Computed values

## amorphous InGaZnO4 bearing 6.9 OH groups per square nanometer, S atom (bonded to H and C, and to Ga of the surface; donating an H bond to O) of intact adsorbed EtSH, θ = 0.86 nm⁻²
HSE06 ΔSCF on r²SCAN+rVV10 geometries results
remark: not checked against measurements; one small patch, and a learned potential made the glass; the surface is metastable, as it has a lower form
S 2p3/2 core-electron binding energy shift (ΔCEBE) relative to S bonded to H and C in the free ethanethiol molecule: -0.62 eV

## amorphous Ga-Zn mixed oxide with a molar Ga-to-Zn ratio of 1:5, O atom (neighbours Ga at 1.87 Å (which has 4 O), Zn at 2.00 Å (4 O), Zn at 2.06 Å (3 O), Zn at 2.08 Å (4 O)), quenched, defect-free, sample ID 1
LAK ΔSCF on r²SCAN geometries results
remark: not checked against measurements; a learned potential made the glass
O 1s BE shift vs. mean O BE of the defect-free film: 0.28 eV

## ligand redistribution SiBr4(g) + Al(CH3)2Cl(g) → SiBr3Cl(g) + Al(CH3)2Br(g)
ωB97X-D3(BJ) results
entropy of reaction at 298 K and 1 bar: 12.0 J/(mol K)
ΣZPE(products) − ΣZPE(reactants): 0.6 kJ/mol

## monoclinic HfO2 (P21/c), Y on Hf's site, charge +1, spin 1, about C1 symmetry, nucleus: Hf with 7 O at 2.04 to 2.18 Å, 3.82 Å from the atom with the most spin
r²SCAN on HSE06 geometries results
remark: a lower, rearranged state exists; the isotropic part lacks core polarization
A_iso(¹⁷⁷Hf): -11.8 MHz
¹⁷⁷Hf dipolar HFC A_dip (A∥ = A_iso + 2A_dip): 0.31 MHz

## free-standing h-BN monolayer with one B vacancy and one Ar atom on its surface, translocation transition state
r²SCAN+rVV10 results
ω_max of the guest (harmonic, fixed sheet): 348 1/cm
2nd highest harmonic wavenumber of the guest with the sheet frozen: 296 1/cm
imaginary wavenumber along the reaction path (frozen sheet): 149 1/cm

## a free-standing (001) film of 7 cation layers cut from monoclinic (P21/c) ZrO2, bare
HSE06 on r²SCAN+rVV10 geometries results
remark: not checked against measurements
γ_surf (mean of both faces): 1.5 J/m²
ΔE vs. bulk monoclinic (P21/c): 354.2 meV per cation
abs. face-to-face vacuum-level offset: 0.01 eV

## intermediate of the gas-phase ligand exchange ScCp3 + AlH3 → ScHCp2 + AlH2Cp, singlet, both breaking and forming bonds present
PW6B95-D3(BJ)//ωB97X-D3(BJ) results
remark: not checked against measurements
ΔH_298 with respect to the isolated reactants: -119.9 kJ/mol

## wurtzite GaN doped with 33.3% In on the cation sites, uniform switching path through layered-hexagonal, (0001) film, ε_biax = +3%, one quasirandom Ga32In16N48 cell
HSE06 on r²SCAN+rVV10 geometries results
remark: not checked against measurements
ferroelectric switching energy barrier: 391.0 meV per formula unit